optB88-vdW on rev-vdW-DF2 geometries predicts that an ordered monolayer of the phosphonic acid C10H6F17O3P (R-PO(OH)2 → RPO3H* + H*, R = 1H,1H,2H,2H-perfluorodecyl, H* on a surface anion) on adsorbate-free monoclinic ZrO2(001) surface (remark: this kind of calculation missed its lab check; at one density or more, protons moved, so the layer isn't quite the equation's product; at one density or more, includes a rearrangement of the surface; at one density or more, the reference surface relaxed to a lower form) has a molecular areal density of lowest energy per molecule (candidates 1.86, 2.48 and 3.73) of 1.86 molecules/nm².

BEEF-vdW on rev-vdW-DF2 geometries predicts that an ordered monolayer of the carboxylic acid C12H24O2 (R-COOH → RCOO* + ½ H2, R = undecyl) on bare Ag(111) (remark: this kind of calculation missed its lab check) has a molecular areal density of lowest energy per molecule (candidates 3.97, 4.63 and 5.56) of 4.63 molecules/nm².